Calculations on NiTiO3 (R-3) with SevenNet-0 (machine-learned potential) yield an energy per atom referenced to the R32-ordered phase with 88% unlike pairs of -26.76 meV per atom.